According to r²SCAN, Rh₂CoLa₈ (C2/m) has a ΔHf of -0.32 eV per atom.

According to r2SCAN+rVV10, Rb3Mg2Cl7 (I4/mmm) has a ΔHf of -2.31 eV per atom.

According to r²SCAN, Pt₄Ca₃Si₄ (Immm) has a ΔHf of -1.03 eV per atom.

At the r²SCAN level, InCu₅Sc₆ (Cmmm) shows a ΔHf of -0.30 eV per atom.

At the r²SCAN level, RbAlSe₂O₈ (P3̄) shows a ΔHf of -1.50 eV per atom.

According to r²SCAN, LaSrSi₄ (I4̄m2) has a ΔHf of -0.57 eV per atom.

According to r2SCAN+U, Mg6CrVO8 (P4/mmm) has a ΔHf of -2.72 eV per atom.

At the r²SCAN level, C14 Os₂Yb shows a ΔHf of -0.22 eV per atom.